DFT results

crystal, symmetry, method, formation energy from the elements [eV per atom]
Sr3Ni4Al2, C2/m, r2SCAN, -0.2
MgMoRh2, No. 123, r2SCAN, -0.3
TaNbNi4Ir2, Amm2, r2SCAN, -0.5
LaScPt2Al, No. 119, r2SCAN, -1.2